DFT results

Within r²SCAN+rVV10, a surface Si atom (bonded to 3 Co and 3 Si, and to C of the adsorbate; level with the adsorbate-free surface's top heavy atom) beside reacted ZnMe2 (split into CH3Zn (on Co) and CH3 (on Si)) on bare CoSi2(111), ending in a Si-Co-Si trilayer (coverage 0.91 per nm²) (remark: other products may be lower) is found to have a minimum bond distance r_min(Si–Co) of 2.32 Å, a longest Si–Co bond length of 2.33 Å, a length of the shortest silicon–silicon bond of 2.59 Å, a length of the longest silicon–silicon bond of 2.60 Å and a substrate–adsorbate bond distance d(Si–C) of 1.89 Å.